Calculated properties

When the removal of one surface atom as GaCl(g) on initially bare GaAs(110), after adsorbing 3.0 Cl per nm² (1.35 nm² cell) is calculated with HSE06//r2SCAN+rVV10 (remark: not checked against measurements; a rebuilt layer, which a real surface needn't reach; an upper bound), the E_rem, lowest value among the sites found, any ligands sourced from the surface is 2.59 eV.

When gaseous GaMeF (name: fluoro(methyl)gallium) is calculated with ωB97M-V//ωB97X-D3(BJ) (remark: not checked against measurements), the vertical ionization potential is 8.35 eV, the IE_ad is 7.27 eV, the vertical electron affinity is 1.28 eV, the EA (adiabatic) is 1.65 eV and the VDE (anion) is 1.87 eV.

When the gas-phase ion-pair formation e⁻ + AlCl(NEtMe) → Al(NEtMe)⁺ + Cl⁻ + e⁻ is calculated with B2GP-PLYP-D3(BJ)//ωB97X-D3(BJ) (remark: not checked against measurements), the thermodynamic threshold (T = 0 K) is 7.52 eV.

We ran PBEsol ΔSCF on r2SCAN+rVV10 geometries on a C atom (in C5HF6O2; bonded to 3 F and C; C-F 1.34 to 1.35 Å, C-C 1.55 Å) of reacted hexafluoroacetylacetone (enol) (split into C5HF6O2 (on Hf) and H (on O)) on pristine monoclinic HfO2(-111) (surface coverage 0.76 nm⁻²) (remark: its lab check passed, but had no case like this; other products may be lower) and found that its C 1s core-electron binding energy (CEBE) from the adsorbate-free substrate's vacuum level on a scale anchored to one measured line is 297.50 eV.

When gaseous SO(OH) (name: hydroxooxosulfur) is calculated with binary-encounter-Bethe (BEB) theory on Hartree-Fock orbitals with an ωB97M-V threshold (remark: not checked against measurements), the Maxwellian-averaged ionization rate coefficient at an electron temperature of 2 eV is 1.1e-16 m³/s, the Maxwellian-averaged ionization rate coefficient at an electron temperature of 3 eV is 8.3e-16 m³/s, the Maxwellian-averaged ionization rate coefficient at an electron temperature of 5 eV is 5.6e-15 m³/s and the Maxwellian-averaged ionization rate coefficient at an electron temperature of 10 eV is 3.2e-14 m³/s.

We ran r2SCAN on diffusion of interstitial nickel in N1 Ta1 (#187) (remark: not checked against measurements) and found that its Em in the (001) plane is 4.36 eV, its upper bound on the 3D migration barrier is 4.58 eV and its solution energy at the highest saddle point, relative to bulk Ni is 10.98 eV.

We ran PBEsol on Hf0.5Zr0.5O2:Te (Pca2₁, Te on 12.5% of cation sites) (stress-free, one Hf14Zr14Te4O64 SQS, homogeneous ferroelectric reversal along the tetragonal-mediated path) (remark: not checked against measurements; the tetragonal structure is distorted) and found that its switching barrier Eb is 73.8 meV per formula unit, its energy of the switched state relative to the initial state, with the dopant sites unchanged is 1.7 meV per formula unit and its ferroelectric polarization Ps along c, half of the total reversal 2P_s is 45.2 μC/cm2.

When a pair made of nitrogen incorporated on the oxygen sublattice and nitrogen incorporated on the oxygen sublattice in alpha-Al2O3 (#167) (charge -1, spin 1/2, about C1 symmetry, nucleus: O with 4 Al at 1.86 to 1.99 Å, 2.74 Å from the atom with the most spin) is calculated with HSE06, the smallest-magnitude principal value of the ¹⁷O hyperfine tensor is -6.30 MHz, the ¹⁷O A-tensor eigenvalue of intermediate magnitude is -6.31 MHz, the ¹⁷O HFC principal value Aii (greatest in magnitude) is -18.4 MHz and the core-polarisation term of the isotropic ¹⁷O HFCC is 3.00 MHz.

We ran r2SCAN+rVV10//rev-vdW-DF2 on CH2N* → HCN* + H* on the Al-terminated Al3Ti(110) surface (remark: not checked against measurements) and found that its energy change of the surface reaction, each species adsorbed on its own is 0.74 eV.

When a C atom (in C7H13HfN2; bonded to H, 2 C and Hf; one of 5 alike) of the adsorbed product of the step O-Hf(C5H5)(NMe2)2* + NH3 → O-Hf(C5H5)(NH2)(NMe2)* + HNMe2 (earlier: HfCp(NMe2)3 binds at O-H and loses NMe2 as HNMe2) on (101) face of alpha-cristobalite SiO2 carrying 4.9 hydroxyls per square nanometre as single silanols (surface coverage 0.61 nm⁻²) is calculated with HSE06 ΔSCF on r2SCAN+rVV10 geometries (remark: its lab check passed, but had no case like this; the product may have lower forms), the C 1s core-electron binding energy (CEBE) from the adsorbate-free substrate's vacuum level on a scale anchored to one measured line is 290.64 eV.

When a Zn atom (with a share of the trapped electrons; neighbours O at 1.89, 2.02 and 2.06 Å; nearest metal Ga at 2.35 Å; 2.35 Å from the defect) at interstitial H (charge -1; as a hydroxyl; nearest metals Zn at 2.3 Å, In at 2.6 Å, Ga at 2.7 Å, In at 2.8 Å and Ga at 2.8 Å) in non-crystalline In–Ga–Zn oxide with [In]:[Ga]:[Zn] = 1:1:4 is calculated with HSE06 on r2SCAN geometries (remark: such values missed their lab check; a learned potential made the glass; it may ionize in a larger cell; metals trap two of the electrons, and in HSE06 such forms are almost never as stable as charge +1), the ⁶⁷Zn quadrupole coupling constant (C_Q) is -30.4 MHz and the EFG tensor asymmetry is 0.30.

We ran B3LYP-D4/C-PCM on the second intermediate that forms as NH3 cleaves the Si–N bond of an aqueous Si(NH2)2F-NHSiH3 cluster representing silicon nitride (3 further explicit waters, etchant at 1 mol/L, associative path; at this point: adduct) and found that its interatomic distance r(Si-N) for the bond to the departing group is 1.741 angstrom, its Si–O distance to the incoming group is 1.663 angstrom and its bond angle between the newly attached and departing groups is 120 degrees.

When Cu9Al4 (P-43m) is calculated with r2SCAN+rVV10//rev-vdW-DF2, the ΔHf(298 K), harmonic approximation is -0.228 eV atom⁻¹.

We ran harmonic transition-state theory on r2SCAN+rVV10//rev-vdW-DF2 on the reaction CH3N(CH3)CH2CHNCH3* → CH3N(CH3)CH2CNCH3* + H* on Si-terminated CoSi2(111) (remark: the same calculation in rev-vdW-DF2 missed its lab check on barriers) and found that its log10 of the rate constant of the forward reaction in s⁻¹ at 200 °C is 10.2, its log10 of the rate constant of the forward reaction in s⁻¹ at 300 °C is 10.7, its log10 of the rate constant of the forward reaction in s⁻¹ at 400 °C is 11.1, its lg(k_rev/s⁻¹) at 300 °C, site-normalised, unit coverages is 7.3 and its log10 of the reactive sticking probability at 300 °C is 0.0.

We ran HSE06 on a vacancy of Si in 4H-SiC (P63mc) (4H polytype, charge -3, spin 1/2, on the quasi-cubic site of Si, about Cs symmetry, nucleus: C with 4 Si at 1.88 to 1.91 Å, 2.91 Å from the atom with the most spin, mean of 2 alike) and found that its isotropic ¹³C hyperfine coupling constant is 16.5 MHz, its ¹³C anisotropic hyperfine parameter b (A∥ = a + 2b) is 4.45 MHz, its integrated spin magnetization in the atom's Voronoi volume is 0.039 electrons, its integrated s spin density inside the atomic PAW sphere is 0.003 electrons and its p-orbital spin population in the atom's PAW sphere is 0.022 electrons.

When the gas-phase dissociative electron attachment e⁻ + Ru(allyl)(CO) → Ru(CO)⁻ + allyl is calculated with PBE0-D3(BJ)//ωB97X-D3(BJ) (remark: not checked against measurements), the thermodynamic threshold (T = 0 K) is 1.78 eV.

When an O atom (bonded to 3 In and 1 Ga at 2.00 to 2.26 Å) in low-density a-InGaZnO4 (ρ = 5.53 g/cm³) (melt-quench model no. 3, without defects) is calculated with LAK on r2SCAN geometries (remark: such values missed their lab check; a learned potential made the glass), the electric quadrupole coupling constant C_Q of the O-17 nucleus is -2.42 MHz.

We ran r2SCAN + spin-orbit coupling + Boltzmann transport with a constant mean free path on Hf1 Re2 (#194) (geometry optimized at the r²SCAN level) (remark: the same calculation in r2SCAN missed its lab check) and found that its normal Hall coefficient at 295 K (low field along a, negative for n-type conduction) is -1.18 ×10⁻¹⁰ m³/C, its normal Hall coefficient at 295 K in a weak magnetic field parallel to c (negative for n-type conduction) is 2.13 ×10⁻¹⁰ m³/C and its ordinary Hall effect (OHE) coefficient averaged over orientations at 295 K (weak field, negative for electrons) is -0.081 ×10⁻¹⁰ m³/C.

When monolayer GeSe in the SnS structure (biaxial strain of +4%, optimized from a polar starting geometry) is calculated with r2SCAN+rVV10 (remark: not checked against measurements), the Ev(Γ) vs. top-surface vacuum level is -5.313 eV and the conduction band minimum relative to the vacuum above (at 0.76 of the way from Γ to X) is -3.482 eV.

When N2O on mono-H-terminated Si(100)-(2×1), both dimer atoms carrying one H each (coverage 0.85 per nm², reacted: split into N2 (unbound) and O (on Si), 1 N-O bond opened) is calculated with RPBE-D3//r2SCAN+rVV10 (remark: not checked against measurements; other products may be lower), the reactive adsorption energy from the gas (negative if exothermic) is -4.06 eV.

When the gas-phase reaction Si(CH3)3(N(CH3)2) + Si(NH2)(OSiH3)3 → Si(CH3)3(NHSi(OSiH3)3) + HN(CH3)2 (second reactant: a molecular model of an amino group on oxide; surface modeled: silicon oxynitride) is calculated with transition-state theory with Eckart tunneling on r2SCAN-D4//ωB97X-D3(BJ) (remark: not checked against measurements), the log₁₀[k∞(100 °C)/(cm³ molec⁻¹ s⁻¹)] is -31.7, the log₁₀[k∞(200 °C)/(cm³ molec⁻¹ s⁻¹)] is -28.8, the log₁₀[k∞(300 °C)/(cm³ molec⁻¹ s⁻¹)] is -26.9 and the log₁₀[k∞(400 °C)/(cm³ molec⁻¹ s⁻¹)] is -25.5.

When CHC-covered Ir(211) (periodic surface cell of 1.09 square nanometres) is calculated with RPBE//rev-vdW-DF2, the E_f per adsorbate at 0.9 nm⁻² (average, referenced to CH4(g) and H2(g)) is 2.25 eV, the E_f per adsorbate at 2.7 nm⁻² (average, referenced to CH4(g) and H2(g)) is 2.26 eV, the E_f per adsorbate at 3.7 nm⁻² (average, referenced to CH4(g) and H2(g)) is 2.51 eV, the E_f per adsorbate at 5.5 nm⁻² (average, referenced to CH4(g) and H2(g)) is 2.77 eV, the E_f per adsorbate at 6.4 nm⁻² (average, referenced to CH4(g) and H2(g)) is 3.00 eV and the E_f per adsorbate at 7.3 nm⁻² (average, referenced to CH4(g) and H2(g)) is 3.19 eV.

When the second transition state in the aqueous cleavage of the Si-N bond of Si(NH2)3-NHSiH3 (a cluster model of silicon nitride) by H3PO4 (3 further explicit waters, etchant at 1 mol/L, associative path; at this point: 2 H transfers) is calculated with B3LYP-D4/C-PCM, the interatomic distance r(Si-N) for the bond to the departing group is 1.739 angstrom and the imag. freq. (abs. value) is 804 cm-1.

We ran RPBE//rev-vdW-DF2 on the dissociation of adsorbed CH2OH into adsorbed CHOH and H on the Co/Si-terminated CoSi(100) surface and found that its forward activation barrier from the adsorbed reactant is 0.50 eV.

We ran optB88-vdW//rev-vdW-DF2 on bond cleavage in BH3* to yield BH2* and H* on Rh(111) with an acetylacetonate adlayer of 1.3 ligands nm⁻² (1.57 nm² cell, acac: acetylacetonate) (remark: the same calculation in rev-vdW-DF2 missed its lab check on clean surfaces' barriers; any barrier to entering the layer is left out) and found that its transition-state energy referenced to the vapour-phase reactant is -2.38 eV.

When cleavage along a (10-10) plane decorated with He interstitials in Al1 N1 (#186) (wurtzite phase, He areal density 1.62 nm⁻² (1 per 4 in-plane primitive cells), neutral supercell, cleavage plane between atomic layers separated by 1.79 Å, mixed Al/N termination on each side, He on the relaxed cleavage surface) is calculated with r2SCAN (remark: the guest has left the surface), the Bader charge on He is 0.00 e.

We ran transition-state theory on optB88-vdW//r2SCAN+rVV10 on (dimethylamino)trimethylsilane adsorbed on clean TiSi2(001) with the C54 structure (at a gas pressure of 10 Pa, in a 1.57 nm² simulation cell) (remark: not checked against measurements; includes a rearrangement of the surface; the slab has a lower form) and found that its log10 θeq of the intact molecule at 250 °C, neglecting reactions is -4.0.

When an O atom (bonded to 4 In; 2.63 Å from the defect) at interstitial H (charge -1; as H on metal; nearest metals In at 1.9 Å, In at 2.0 Å, In at 2.7 Å, In at 2.9 Å and In at 3.4 Å) in amorphous indium-zinc oxide (5:1 In:Zn) is calculated with HSE06 on r2SCAN geometries (remark: such values missed their lab check; a learned potential made the glass; usually not the lowest form at this charge; includes a lasting rearrangement of the glass), the electric quadrupole coupling constant C_Q of the O-17 nucleus is 2.95 MHz.

We ran ωB97M-V/C-PCM//B3LYP-D4 on H3PO4 + Si(OH)3(NHSiF3) → SiF3(NH2) + Si(OH)3(OP(O)(OH)2) in aqueous solution (solutes in molecular (undissociated) form, 1 M in pure water, implicit solvation only) (remark: checked against only a few measurements) and found that its ΔG_rxn at 25 °C is -41.9 kJ/mol.

When chromium incorporated on the gallium sublattice in beta-Ga2O3 (charge 0, spin 3/2, on the Ga site with 6 O at a mean 2.00 Å, about Cs symmetry, nucleus: O with 2 Ga at 1.83 Å and 1 Cr at 1.96 Å, 1.96 Å from the atom with the most spin) is calculated with PBEsol on HSE06 geometries, the ¹⁷O isotropic hyperfine coupling constant is 3.66 MHz, the ¹⁷O anisotropic HFCC A_aniso (A∥ = A_iso + 2A_aniso) is -1.49 MHz, the quadrupolar coupling constant χ of oxygen-17 is 6.28 MHz and the integrated spin magnetization in the atom's Voronoi volume is 0.042 electrons.

When the fragmentation of an isolated SiF(OSiH3) molecule into SiF⁻ and SiH3O upon electron attachment is calculated with r2SCAN-D4//ωB97X-D3(BJ) (remark: not checked against measurements), the thermodynamic threshold (T = 0 K) is 4.42 eV.

When Si-substituted GaN in the zinc blende structure, 18.8% of cation sites, charge-balanced by empty cation sites (6.25% of cation sites) (fully relaxed Ga36Si9N48 supercell, one special quasi-random structure) is calculated with r2SCAN (remark: not checked against measurements), the energy relative to the wurtzite phase is 34.6 meV per formula unit.